{"formula": "Nb5CrMn4", "sg": "P4/mmm", "case": "(110) surface, 8.6 Å film", "xc": "HSEsol", "magnetic moment [μ_B/atom]": 0.71}
{"formula": "BeHgS₂", "sg": "R3m, No. 160", "xc": "DFT-LDA", "computed minimum direct band gap [eV]": 0.729}
{"formula": "Al₃Pt", "sg": "Cmcm, No. 63", "case": "neutral point defect Va_Al (12-fold site), supercell of 32 atoms, under aluminum-rich conditions", "xc": "HSE06 hybrid DFT", "remark": "doubtful: it includes the strain energy of another functional's geometry", "ΔE_f [eV]": 1.62}
{"formula": "Cl₆Cr₂In", "sg": "P-31m, No. 162", "case": "(11-20)-oriented surface, 12.4 Å slab", "xc": "HISS", "magnetic moment [μ_B/atom]": 0.78}